{"compound": "gas-phase abstraction Rh(EtCp)(chd) + F → Rh(cyclo[CH2CHCHCHCHCH])(EtCp) + HF", "system": "chd: 1,3-cyclohexadiene", "method": "ωB97X-D3(BJ)", "Hirshfeld atomic charge of rhodium in product 1 [e]": 0.30, "F-H distance (new bond, second product) [Å]": 0.93, "Mayer's bond order for the new fluorine-hydrogen bond in the second-listed product": 0.97, "Hirshfeld partial charge q(F) in the second product [e]": -0.22}